Simulation summary

tetragonal Hg<sub>3</sub>PbS<sub>4</sub> (I-42m, tetragonal)
functional: HSE
theoretical density: 6.913 g/cc
avg. NN distance r<sub>NN</sub>: 2.603 Å
lattice parameter along the a axis: 6.101 Å
unit-cell parameter c: 12.10 Å
average distance from the Pb site to its 4 nearest neighbors: 2.831 Å

monoclinic ordered TiS<sub>1.5</sub>Se<sub>0.5</sub> (C2/m, monoclinic), on the lattice of Zr2S3Se
functional: rVV10
remark: without LO-TO splitting
highest optical phonon frequency at Γ: 332 cm-1

PbCdSnS3 (P3m1), -0.75% biaxial strain in the (0001) plane
functional: GGA-PBEsol
computed E<sub>gap</sub>: 0.2 eV

B27 TiSi, +1% biaxial strain in the (001) plane, other dimensions held
functional: r²SCAN
computed E<sub>gap</sub>: 0.0 eV
experiment: unstrained TiSi (Pnma): band gap 0 eV (metallic, no gap)

trigonal Ti<sub>6</sub>O (P-31m, trigonal), +2% uniaxial strain along [11-20], other dimensions held
functional: r²SCAN
lowest zone-centre optic mode frequency (negative when imaginary): 152.8 cm-1

1T-VSe2 (P-3m1), -2% uniaxial strain along [0001]
functional: r2SCAN+D3(BJ)
total magnetic moment per atom: 0.4 μB per atom

tetragonal BiHgLaO (P4/nmm, tetragonal)
functional: GGA-PBEsol
formation energy: -1.6 eV per atom

ZrRuCuZn (Pmmm)
functional: HISS
V/N: 15 Å3/atom

tetragonal Au<sub>4</sub>Pt (I4/m, tetragonal), +1.5% biaxial strain in the (100) plane, other dimensions held
functional: r²SCAN
remark: without LO-TO splitting
highest optical phonon frequency at Γ: 126 cm-1

monoclinic In<sub>3</sub>AlN<sub>2</sub>PAs (Cm, monoclinic)
functional: GGA-PBEsol
density of states within about 0.4 eV of the Fermi energy: 0.122 states/eV per atom
highest Gamma-point phonon wavenumber of the calculated cell: 665.3 cm-1
formation energy referenced to the Cm phases of In<sub>4</sub>N<sub>2</sub>PAs and Al<sub>4</sub>N<sub>2</sub>PAs: -35.84 meV atom⁻¹

triclinic AlGaMgSe<sub>2</sub>Te<sub>2</sub> (P1, triclinic)
functional: GGA-PBEsol
V/N: 28 Å3/atom

rhombohedral Pd<sub>2</sub>BaSb (R-3m, rhombohedral)
functional: HSE
lowest zone-centre optic mode frequency (negative when imaginary): 49.35 cm-1

rhombohedral ordered Mg<sub>2</sub>NCl<sub>0.5</sub>I<sub>0.5</sub> (R-3m, rhombohedral)
functional: GGA-PBEsol
formation energy: -1.0 eV per atom

rhombohedral GaOsSr<sub>2</sub> (R3m, rhombohedral)
functional: HSE
remark: doubtful
average electron speed at the Fermi level: 4.168 10⁵ m/s

trigonal Al<sub>2</sub>Ga<sub>3</sub>InN<sub>6</sub> (P3m1, trigonal)
functional: GGA-PBEsol
single-crystal elastic constant C13: 95.73 GPa
single-crystal elastic constant C33: 364.1 GPa
single-crystal elastic constant C44: 78.40 GPa
Hill-averaged Poisson ratio: 0.276
estimated Vickers hardness (empirical correlation): 14.35 GPa
longitudinal wave speed c<sub>L</sub> in a polycrystal: 7.496 km s⁻¹

o-HfO<sub>2</sub> (Pca2<sub>1</sub>, orthorhombic), -1% biaxial strain in the (001) plane
functional: HSE
computed minimum direct band gap: 6.218 eV
experiment: unstrained HfO2 (phase not stated): smallest direct gap 5.9 eV